solid V(C8H11)2 (C8H11 has SMILES CC1(C)C=C[CH-]C=C1), crystalline molecular solid, P21/c symmetry, primitive-cell Z = 4
functional: r2SCAN-D4//rev-vdW-DF2
remark: the same calculation in rev-vdW-DF2 missed its lab check on differences between like compounds
magnitude of the static lattice energy (vibrations neglected): 81.8 kJ/mol
approximate solid-to-gas enthalpy change at 298 K (static energy change − 2RT): 76.9 kJ/mol
dispersion component (D4) of the static energy of sublimation: 60.9 kJ/mol

solid Rh(C10H16)(C5Me5) (C10H16 has SMILES CC1=C(C)C(C)C(C)=C1C), molecular lattice, primitive orthorhombic, sp. gr. Pbca, Z = 8
functional: r2SCAN-D4//rev-vdW-DF2
remark: the same calculation in rev-vdW-DF2 missed its lab check on differences between like compounds
magnitude of the static lattice energy (vibrations neglected): 95.6 kJ/mol
approximate solid-to-gas enthalpy change at 298 K (static energy change − 2RT): 90.6 kJ/mol
dispersion component (D4) of the static energy of sublimation: 69.7 kJ/mol